Computed values

Ru2CoNiSi8 (space group R-3m); PBE; density of electronic states g(E) within roughly 0.4 eV on either side of the Fermi level: 0.391 states/eV per atom
zirconium diphosphide (ZrP2) (space group Pnma); PBE; density of electronic states g(E) within roughly 0.4 eV on either side of the Fermi level: 0.181 states/eV per atom
PdNi7Si8 (space group Pm), +1% biaxial strain in the (010) plane, other dimensions held; PBE; density of electronic states g(E) within roughly 0.4 eV on either side of the Fermi level: 0.312 states/eV per atom; energy difference ΔE with respect to the unstrained lattice: 2.434 meV/atom; average in-plane stress (σ_xx + σ_yy)/2 (tensile > 0): 3.153 GPa
ZrHf5C6 (space group C2/m); PW91; density of electronic states g(E) within roughly 0.4 eV on either side of the Fermi level: 0.147 states/eV per atom
NiCu2O4 (space group I41/a); PBEsol; density of electronic states g(E) within roughly 0.4 eV on either side of the Fermi level: 0.490 states/eV per atom
Pb3ZrNb2O9 (space group Cmmm); LDA; density of electronic states g(E) within roughly 0.4 eV on either side of the Fermi level: 0.326 states/eV per atom
C14 Laves phase ThMn2, +1.5% [0001]/[1-100] shear strain; r2SCAN; density of electronic states g(E) within roughly 0.4 eV on either side of the Fermi level: 1.056 states/eV per atom; degree of spin polarisation around E_F: -33.71 %; largest on-site spin moment: 3.627 μB; energy difference ΔE with respect to the unstrained lattice: 0.491 meV/atom; tangential stress: 0.509 GPa
TiRuO4 (space group P-421m), -1% biaxial strain in the (100) plane; LDA; density of electronic states g(E) within roughly 0.4 eV on either side of the Fermi level: 0.465 states/eV per atom; energy difference ΔE with respect to the unstrained lattice: 1.110 meV/atom; average in-plane stress (σ_xx + σ_yy)/2 (tensile > 0): -1.886 GPa